Within HSE06 on r2SCAN geometries, an O atom (bonded to 2 In and 1 Ga; 2.77 Å from the defect) at an O vacancy holding one H (charge +1; as H on metal; the missing O was bonded to 2 In and 1 Ga; nearest metals Ga at 1.8 Å, In at 2.0 Å, In at 2.4 Å, Zn at 3.2 Å and Zn at 3.3 Å) in amorphous InGaZnO4 (cooled at 3 K/ps) (remark: such values missed their lab check; a learned potential made the glass) is found to have a ¹⁷O NMR quadrupolar coupling parameter C_Q of 4.62 MHz.